Calculated properties

hydrogen-terminated germanium (111) with one Ge-H bond per top-layer atom, etch step (*Ge)GeHF2 + HF(g) + H2O(g) → *GeH + GeHF3(g) + H2O(g) (HF breaking the last Ge-Ge back bond, with H2O as the proton's relay), 1.25 nm² cell by r2SCAN+rVV10 => Ge-F distance at the transition state (a bond that the reaction forms) 1.81 Å, O-H distance at the transition state (a bond that the reaction forms) 0.98 Å, Ge-H distance at the transition state (a bond that the reaction forms) 1.82 Å, scissile F–H bond length in the transition structure 3.31 Å, scissile O–H bond length in the transition structure 1.36 Å, scissile Ge–Ge bond length in the transition-state geometry 2.65 Å